PBEsol on HSE06 geometries predicts that Fe on Ga's site next to Sc on Ga's site in wurtzite GaN [P63mc] (charge +1, spin 2, about C1 symmetry) has a combined contribution of all iron atoms to the net spin magnetisation of 3.21 electrons, a combined contribution of all gallium atoms to the net spin magnetisation of 0.17 electrons, a combined contribution of all nitrogen atoms to the net spin magnetisation of 0.62 electrons and a combined contribution of all scandium atoms to the net spin magnetisation of 0.01 electrons.